DFT results

Within r2SCAN with HSE06 band edges, a magnesium-site vacancy (v(Mg)) in magnesium vanadium nitride (Mg2VN3) (space group Cmc21, No. 36) is found to have a zero-phonon line for electron capture in charge state -1 of 1.96 eV, an E_rel (e⁻ capture at q = -1) of 0.56 eV, an average phonon energy for electron capture in charge state -1 of 77 meV, a lower limit of the Huang-Rhys parameter for electron capture at q = -1 of 7.3, a classical nonradiative multiphonon (NMP) barrier for electron capture in charge state -1 of 0.88 eV and an emission peak energy for radiative electron capture in charge state -1 of 1.40 eV. Within r2SCAN with HSE06 band edges, Ba vacancy in orthorhombic BaF2 (space group Pnma) is found to have a zero-phonon line for electron capture in charge state -1 of 6.53 eV, an E_rel (e⁻ capture at q = -1) of 1.85 eV, an average phonon energy for electron capture in charge state -1 of 24 meV, a lower limit of the Huang-Rhys parameter for electron capture at q = -1 of 76.1, a classical nonradiative multiphonon (NMP) barrier for electron capture in charge state -1 of 2.95 eV and an emission peak energy for radiative electron capture in charge state -1 of 4.67 eV. Within r2SCAN with HSE06 band edges, a lithium-on-magnesium substitution (LiMg) in MgSeO4 (space group Pnma, No. 62) is found to have a zero-phonon line for electron capture in charge state 0 of 3.86 eV, an E_rel (e⁻ capture at q = 0) of 1.45 eV, an average phonon energy for electron capture in charge state 0 of 71 meV, a lower limit of the Huang-Rhys parameter for electron capture at q = 0 of 20.4, a classical nonradiative multiphonon (NMP) barrier for electron capture in charge state 0 of 1.00 eV and an emission peak energy for radiative electron capture in charge state 0 of 2.41 eV. A nitrogen-on-oxygen substitution (NO) in strontium zinc oxide (SrZn2O3) (space group Immm, No. 71) (crystallographic position 4j, x/a = 0.5, y/b = 0, z/c = 0.2) was studied in r2SCAN with HSE06 band edges, where its zero-phonon line for electron capture in charge state 0 equals 1.72 eV, its E_rel (e⁻ capture at q = 0) equals 0.81 eV, its average phonon energy for electron capture in charge state 0 equals 51 meV, its lower limit of the Huang-Rhys parameter for electron capture at q = 0 equals 16.0, its classical nonradiative multiphonon (NMP) barrier for electron capture in charge state 0 equals 0.25 eV and its emission peak energy for radiative electron capture in charge state 0 equals 0.91 eV.